Q: What does r2SCAN meta-GGA give for hcp Pd(0001) [P63/mmc, hexagonal] (9.1-Å-thick slab)?
A: The electron work function is 5.3 eV.
Experiment gives Pd (Fm-3m) a work function of 5.12 eV (given as chemical potential of solid metal).

Task: estimate the GGA-PBE result for B2 CoAl(110) [Pm-3m, cubic] (6.0-Å-thick slab).
Answer: electron work function 4.8 eV

Q: What does r2SCAN+rVV10 give for rhombohedral FePdSi4(11-20) [R-3m, rhombohedral] (7.5-Å-thick slab)?
A: The electron work function is 4.9 eV.

Q: What does GGA-PBE give for monoclinic Ru2Sb2TeS(001) [P21, monoclinic] (18.0-Å-thick slab)?
A: The electron work function is 4.0 eV.

Task: estimate the r2SCAN meta-GGA result for orthorhombic WMo(010) [Imma, orthorhombic] (4.4-Å-thick slab).
Answer: electron work function 4.5 eV

Task: estimate the GGA-PBEsol result for hexagonal MoP(10-10) [P63/mmc, hexagonal] (11.0-Å-thick slab).
Answer: electron work function 4.8 eV

Q: What does GGA-PBE give for a neutral S vacancy in a sheet of GeSSe (supercell of 36 atoms) (remark: doubtful)?
A: The electron work function is 5.3 eV.

Task: estimate the DFT-LDA result for tetragonal Mn2Sb(100) [P4/nmm, tetragonal] (3.9-Å-thick slab) (remark: not the ground state).
Answer: electron work function 4.3 eV

Q: What does r2SCAN meta-GGA give for Sn at the Sb position (site 1 of 2) in a sheet of GeSb2S2Te2 (12.5% Sn substitution) (remark: doubtful)?
A: The electron work function is 5.0 eV.

Task: estimate the rVV10 result for orthorhombic ScNbSi2(100) [Pmn21, orthorhombic] (5.5-Å-thick slab).
Answer: electron work function 4.0 eV

Task: estimate the r2SCAN+SOC result for hexagonal MgYAg(10-10) [P-62m, hexagonal] (19.6-Å-thick slab).
Answer: electron work function 3.2 eV

Task: estimate the GGA-PBEsol result for rock-salt TiN(110) (7.5-Å-thick slab).
Answer: electron work function 3.1 eV
Measurements on TiN (Fm-3m) find a work function of 3.74 eV (approximate value).

Task: estimate the GGA-PBE result for oP10-FeB4(010) (7.9-Å-thick slab) (remark: doubtful).
Answer: electron work function 5.8 eV

Task: estimate the r2SCAN meta-GGA result for orthorhombic Fe3Co2(010) [Fmmm, orthorhombic] (5.9-Å-thick slab).
Answer: electron work function 4.9 eV

Q: What does r2SCAN meta-GGA give for a (001) film of Ru (about 9 Å thick, with Pt for the outermost Ru)?
A: The electron work function is 5.4 eV.

Q: What does r2SCAN meta-GGA give for trigonal NbGeCSi(11-20) [P3m1, trigonal] (7.3-Å-thick slab)?
A: The electron work function is 3.9 eV.

Q: What does GGA-PBE give for the (010) surface of HfTiSi4 [Amm2] (3.6 Å film)?
A: The electron work function is 4.5 eV.

Q: What does r2SCAN meta-GGA give for monoclinic Li2CrO3(010) [Cc, monoclinic] (12.7-Å-thick slab)?
A: The electron work function is 5.3 eV.

Q: What does GGA-PBE give for a neutral As vacancy in a sheet of TaAsBr (supercell of 36 atoms) (remark: doubtful)?
A: The electron work function is 3.8 eV.

Q: What does AM05 give for baddeleyite-type TaNO(010) (10.1-Å-thick slab) (remark: doubtful)?
A: The electron work function is 3.1 eV.

Task: estimate the rev-vdW-DF2 result for a nanosheet of monoclinic TaMoSe4 [Cm, monoclinic] (1-layer).
Answer: electron work function 5.6 eV

Task: estimate the GGA-PBEsol result for trigonal HfZr2N3(10-10) [P-3m1, trigonal] (11.1-Å-thick slab).
Answer: electron work function 3.8 eV

Q: What does r2SCAN meta-GGA give for beta-MoGe2(101) (6.2-Å-thick slab)?
A: The electron work function is 4.9 eV.

Task: estimate the WC result for a (0001)-oriented film of Mg3Cd (~10 Å thick, outermost Cd replaced by Au).
Answer: electron work function 3.5 eV

Q: What does GGA-PBEsol give for a (111)-oriented film of AuIn2 (~11 Å thick, outermost In replaced by Al)?
A: The electron work function is 4.4 eV.

Task: estimate the GGA-PBE result for orthorhombic PdGe(010) (7.2-Å-thick slab).
Answer: electron work function 4.5 eV

Task: estimate the GGA-PBE result for tetragonal RhPt(110) [P4/mmm, tetragonal] (3.8-Å-thick slab).
Answer: electron work function 5.6 eV

Q: What does GGA-PBEsol give for cubic CaLaCd2(110) [Fm-3m, cubic] (5.4-Å-thick slab)?
A: The electron work function is 3.3 eV.

Q: What does GGA-PBE give for the (10-10) surface of Nb2GaC [P63/mmc] (13.4 Å film)?
A: The electron work function is 4.1 eV.

Q: What does GGA-PBE give for the (010) surface of NiGe [Pmmn] (5.0 Å film)?
A: The electron work function is 4.3 eV.

Q: What does MS2 give for Sb at the S position in a sheet of GeS (25% Sb substitution) (remark: doubtful)?
A: The electron work function is 4.5 eV.

Q: What does GGA-PBE give for the (10-10) surface of MgIn5 [P-62m] (5.0 Å film)?
A: The electron work function is 4.0 eV.